SrMnSb2 (No. 129), Sn(Sb) (8-fold site), substituted fraction x = 1/16 by PBEsol (remark: not the ground state) -> density of states N(E) averaged over approximately EF ± 0.4 eV 0.745 states/eV per atom, near-EF spin polarization -13.22 %, net spin magnetisation per cell 27.4 μ_B, largest local magnetic moment (spin contribution) 3.399 μ_B
Sr3Pt7Zn2 (No. 12) by BEEF-vdW -> density of states N(E) averaged over approximately EF ± 0.4 eV 0.449 states/eV per atom
pyrochlore europium stannate, S(O) (next to 4 Eu), substituted fraction x = 1/28 by r²SCAN -> density of states N(E) averaged over approximately EF ± 0.4 eV 0.226 states/eV per atom, near-EF spin polarization 98.94 %, net spin magnetisation per cell 48 μ_B, largest local magnetic moment (spin contribution) 5.943 μ_B
La2IrRhP2O2 (No. 115) by PBEsol -> density of states N(E) averaged over approximately EF ± 0.4 eV 0.435 states/eV per atom
Ti3AgAl4 (No. 10) by HSE06 -> density of states N(E) averaged over approximately EF ± 0.4 eV 0.510 states/eV per atom, isotropic shear modulus μ (Hill approximation) 45.91 GPa, VRH Young's modulus 121.6 GPa, Poisson's ratio (Voigt–Reuss–Hill average) 0.324
UFe3B2 (No. 191), neutral V(Fe), 36-atom simulation cell by PBEsol -> density of states N(E) averaged over approximately EF ± 0.4 eV 0.868 states/eV per atom
Sc5CO5 (No. 12), neutral V(O) (site 1 of 3), 33-atom simulation cell by TM -> density of states N(E) averaged over approximately EF ± 0.4 eV 0.250 states/eV per atom
ScHf2Zn9 (C2/m), Cd substituting for Zn (site 2 of 3), 1 in 27 by PBEsol -> density of states N(E) averaged over approximately EF ± 0.4 eV 0.630 states/eV per atom